Simulation summary

- 2H-silicon carbide (P6_3mc), initialized in the wurtzite phase: GGA-PBE (remark: doubtful: it includes the strain energy of another functional's geometry) energy per atom referenced to the R3m structure 3.52 meV per atom
- GaAlN2 (P3m1): r²SCAN energy per atom referenced to the R3m structure -11.50 meV per atom
- 4H-zinc sulfide (P6_3mc), initial space group P63mc: GGA-PBE energy per atom referenced to the R3m structure 0.54 meV per atom
- magnesium aluminate (MgAl2O4) (Imma): GGA-PBEsol energy per atom referenced to the R3m structure -3.31 meV per atom
- tetragonal perovskite barium titanate: r²SCAN (remark: doubtful: it includes the strain energy of another functional's geometry) energy per atom referenced to the R3m structure 1.88 meV per atom
- strontium titanate (SrTiO3) (Amm2): GGA-PBEsol energy per atom referenced to the R3m structure 0.02 meV per atom
- 2Ha-tantalum diselenide: r2SCAN+rVV10 (remark: doubtful: it includes the strain energy of another functional's geometry) energy per atom referenced to the R3m structure 1.97 meV per atom
- lead titanate (PbTiO3) (Amm2): PBE+U energy per atom referenced to the R3m structure -0.09 meV per atom
- MgZnO2 (R-3m): r²SCAN (remark: doubtful: it includes the strain energy of another functional's geometry) energy per atom referenced to the R3m structure -25.81 meV per atom
- Pb2SSe (P4/mmm): PW91 (remark: doubtful: it includes the strain energy of another functional's geometry) energy per atom referenced to the R3m structure -216.2 meV per atom